DFT results

| Compound | Symmetry | Case | Method | Remark | Result |
|---|---|---|---|---|---|
| CdI2-type manganese iodide | - | at 8 GPa | LDA+U | not the ground state | magnetic moment per atom 1.67 Bohr magnetons per atom |
| R-phase BFO | - | +2.25% biaxial strain in the (0001) plane | TPSS | doubtful | electron effective mass m* 5.02 m_0 |
| ordered Ga0.5Al0.5P0.5Sb0.5 | P3m1 | on the lattice of GaAlAsSb | GGA-PBEsol | - | G_H 31.00 GPa; E_VRH 76.42 GPa; C11 87.15 GPa; C12 30.26 GPa; C13 18.96 GPa; C33 119.8 GPa |
| Pd8Pb3Si | P-6m2 | - | SCAN | - | density of states within about 0.4 eV of the Fermi energy 0.455 states/eV per atom |
| Hf3ZrN2 | Amm2 | -3% biaxial strain in the (001) plane | PET-OMAD-S (machine-learned potential) | - | E_strain 35.42 meV atom⁻¹; mean in-plane stress σ_∥ (positive = tensile) -12.15 GPa |
| NaNbSe2 | P63/mmc | +1.2% biaxial strain in the (0001) plane | GGA-PBEsol | - | calculated VBM–CBM gap 0.46 eV |
| TiRuO3 | R3c | +2% uniaxial strain along [0001] | LAK | - | calculated minimum vertical band gap 0.635 eV |
| AuCu3-type ThSn3 | - | - | r²SCAN | without LO-TO splitting | highest-frequency Γ mode without LO–TO splitting 133 cm-1 |